CaMg$_5$Sb$_2$As$_2$ (space group P-3m1); r2SCAN+rVV10; V/N 24.5 Å^3/atom
Li$_5$Ir$_2$AlSi$_2$ (space group R3m); r²SCAN; density 6.31 g/cm3; cohesive energy per atom 4.00 eV/atom; DOS at E$_F$ 0.272 per eV per atom
ZrCoH$_3$ (space group Cmcm); r²SCAN; V/N 8.0 Å^3/atom
Ba3La8CdSe16 (space group P-4); r2SCAN+rVV10 (remark: without LO-TO splitting); highest phonon wavenumber at q = 0 (without LO–TO splitting) 178 cm-1
Sr$_3$Cd$_3$Sb$_4$ (space group I-43d); r2SCAN, of the electrons alone, at long wavelengths; birefringence magnitude 0.000; refractive index n 4.115
Hf$_2$Zr$_3$Ir$_3$H (space group P6$_3$/mcm); a learned potential, at 300 K with vibrations, on a structure that the potential relaxed and DFT didn't; vibrationally corrected equilibrium volume at 300 K (machine learning interatomic potential) 17.06 Å^3/atom
LiRhSn$_4$ (space group I4/mcm); r²SCAN; energy width of the hyperbolic regime 0.00 eV; metric chroma (C*) 2; L* value 82; CIE a* 1; CIE 1976 colour parameter b* 1; lowest plasma energy E$_p$ over electric-field directions 2.31 eV
LiIr2Sb (space group Fm-3m), element: Sb; PBEsol, harmonic; lowest Γ-point optical phonon frequency (PBEsol, negative if imaginary) 134 cm-1; highest Γ-point phonon frequency without LO-TO splitting (PBEsol) 415 cm-1; minimum phonon wavenumber over wave vectors that double the unit cell (DFT-PBEsol, negative when imaginary) 74 cm-1; PBEsol frequency of the most unstable phonon mode (negative, or 0 if no mode is unstable) 0 cm-1; maximum phonon frequency (PBEsol) 427 cm-1; average phonon frequency (PBEsol) 205 cm-1
Sr5(AsO4)3Cl (space group P63/m); r2SCAN, of the electrons alone, at long wavelengths; refractive index n 1.726; birefringence magnitude 0.001
LiMo$_2$Te$_4$F (space group P6$_3$/mmc); r2SCAN+rVV10; magnetic moment 0.00 μB per atom
Zr$_7$Mo (space group Im-3m); GGA-PBE; E$_{form}$ 0.12 eV/atom
KIO$_3$ (space group P1); r2SCAN, for one domain at 0 K; magnitude of the longitudinal piezoelectric coefficient d$_{33}$ along c 22.0 pC/N
InS (space group R-3m); r²SCAN; magnetic moment 0.00 μB per atom
PaAu$_2$In (space group Fm-3m); linear response in PBEsol; dimensionless e-ph coupling constant 0.20
LiSr(CO$_3$)F (space group P-6); r2SCAN+rVV10; V/N 11.6 Å^3/atom
HoPbPd₂ (space group Fm-3m); r2SCAN, quasi-harmonic to first order; direction-averaged linear expansion coefficient α$_L$(300 K) computed with the r2SCAN functional 21.8 ppm/°C; r2SCAN Grüneisen parameter γ at 300 K 3.37; (∂P/∂T)_V at 300 K (r2SCAN) 7.06 MPa/K
SnI$_4$ (space group P-43m); r2SCAN with spin-orbit coupling; E$_{inv}$ (r2SCAN, negative for inverted bands) 0.87 eV
LiInSnTe$_4$ (space group I-4); HSE06; computed energy band gap 1.54 eV
Tb$_3$Rh$_2$Pd$_2$In (space group P4/mmm); a learned potential, Reuss's bound at 300 K, on a structure that the potential relaxed and DFT didn't; Reuss bulk modulus at 300 K from a machine-learning interatomic potential 107.5 GPa
Pt$_2$ZrAl (space group P6$_3$/mmc); r²SCAN; E$_{form}$ -1.24 eV/atom
Mg$_2$TiSiO$_6$ (space group R3); r²SCAN; density 3.87 g/cm3; signed distance to the hull of all other phases (positive above) 85 meV atom⁻¹; cohesive energy per atom 6.05 eV/atom
NaAlSiS$_4$ (space group I-4); LDA, for one domain at 0 K; magnitude of the longitudinal piezoelectric coefficient d$_{33}$ along c 0.0 pC/N
ScTaS4 (space group C2); r²SCAN; density 4.35 g/cm3
LuOI (space group P4/nmm); r2SCAN, of the electrons alone; birefringence magnitude 0.207; refractive index n 2.126
Rb2ZrS2F2 (space group C2/m); HSE06; computed energy band gap 2.70 eV
LaYb$_3$Pd$_4$ (space group Im-3m); r²SCAN (remark: the magnetic order is undecided); largest local moment 0.26 μB; magnetization 0.05 T; spin polarization ratio at the Fermi energy (absolute value) 73 %; E(lowest non-FM order) − E(FM) 0.0 meV per magnetic atom
GeClF (space group P2$_1$); r2SCAN+rVV10; magnetic moment 0.00 μB per atom
K$_2$ThV$_2$O$_8$ (space group R-3m), window: 120 400; GGA-PBEsol; frequency of the highest optical mode at q = 0 neglecting LO–TO splitting 962 cm-1
ThAl (space group Cmcm); r2SCAN+rVV10 (remark: the magnetic order is undecided); largest local moment 0.15 μB; magnetization 0.10 T; spin polarization ratio at the Fermi energy (absolute value) 20 %; E(lowest non-FM order) − E(FM) 7 meV per magnetic atom
Na$_3$SbS$_4$ (space group I-43m), wavelength: 1550; at 1550 nm, r2SCAN carried to HSE06's gap by Miller's rule; highest phase-matchable effective SHG coefficient at 1550 nm 0.00 pm/V; d_eff²/n³ for phase-matched SHG at 1550 nm 0.00 pm²/V²; powder SHG coefficient at 1550 nm 9.89 pm/V; NLO coefficient d at 1550 nm for parallel fundamental and second-harmonic polarizations in the optimum orientation 13.51 pm/V
Li5Pt3Sb3 (space group I-4m2), wavelength: 633, thickness: 10; PBEsol, for the best-conducting or the mean polarisation; energy ħω_pl of the lowest plasma resonance (highest-conductivity or mean polarisation) 2.32 eV
LaAl$_2$C$_2$ (space group P-3m1); r²SCAN; bulk resistivity at room temperature 25.3 uOhm cm